The band of the Hf-O stretch of OH bonded to Hf (mixed with the bend of OH bonded to Hf; the lower in wavenumber of 2 such; 2 modes per cell) at the reacting site before the step Hf-O-H* + HfCl4 → Hf-O-HfCl3* + HCl (earlier: HfCl4 binds at O-H and loses Cl as HCl, then H2O replaces the grafted group's Cl with OH, releasing HCl (three times)) on OH-terminated α-cristobalite SiO2(101) with 4.9 single Si-OH groups per nm² (1.6 nm² cell) was studied in PBEsol (remark: not checked against measurements; rough, from few k-points), where its integrated IR absorption intensity per cell, summed over both in-plane polarisations equals 440 km/mol.